K4CdAsP (R3m) | PBEsol (remark: doubtful) | average ε∞ 5.177 | orientationally averaged refractive index in the long-wavelength limit 2.275
tin silicide SnSi2 (Imma), (100) slab, film thickness: 4.0 Å, termination: H | r2SCAN | IP 4.98 eV
AsGa3Sb2 (Imm2), (100) slab, thickness t = 8.6 Å | PBE+D3(BJ) (remark: doubtful: it includes the strain energy of another functional's geometry) | surface energy per unit area 0.67 J m-2
ordered Sn0.75Si0.25O2 (C2/m) | rigid-ion Morse (force field) | mean atomic volume 11.0 A^3/atom